[vdW-DF2] HNEt2 adsorbed on bare Co(0001), intact molecule, surface coverage 1.19 nm^-2: min. d(N–Co), adsorbate N to surface Co = 2.28 Å
[PBE0-D3(BJ)//ωB97X-D3(BJ)] gas-phase ion-pair formation e⁻ + AsH2(SMe) → AsH(SMe)⁺ + H⁻ + e⁻ (remark: not checked against measurements): thermochemical threshold at 0 K = 9.78 eV